Simulation summary

A C atom (bonded to H, 2 C and Ru; one of 5 alike) of intact adsorbed RuCpEt(CO)2 on hydroxylated (1̄11) face of monoclinic-phase HfO₂ bearing 2.3 terminal and 2.3 bridging OH groups per square nanometer (at a coverage of 0.76/nm²) was studied in r²SCAN on r²SCAN+rVV10 geometries, where its ground-state partial charge on C from Bader analysis equals -0.09 e, its Bader atomic charge q(C) in the core-hole final state, hole charge counted equals -1.25 e, its Bader electrons gained by the adsorbate upon core-hole creation (overestimates the charge transfer) equals 0.09 and its spread of the C 1s initial-state shifts across like atoms (highest minus lowest) equals 0.30 eV.
Within DFT (r2SCAN), an In atom (bonded to 5 O and 1 H; to 6 O without the defect; 2.08 Å from the defect) at an O vacancy with one H 2.5 Å away (charge -1; as H on metal; the missing O was bonded to 3 In; the metals nearest to the vacant site are In at 1.9 Å, In at 2.2 Å, In at 2.4 Å, In at 2.5 Å and Ga at 3.6 Å) in amorphous multicomponent oxide with In, Ga and Zn cations in a mole ratio of 5:1:6 (remark: not checked against measurements; a learned potential made the glass; it may ionize in a larger cell; metals trap two of the electrons, and in HSE06 such forms are almost never as stable as charge +1; includes a lasting rearrangement of the glass; without the cell's charged background, about 0.2 eV higher per unit of positive charge; with the core hole its sign may differ) is found to have an initial-state In 1s core-level binding energy shift relative to the In average in the defect-free film of 0.07 eV and an initial-state indium 1s core-electron binding energy minus that of the same atom without the defect of 0.36 eV.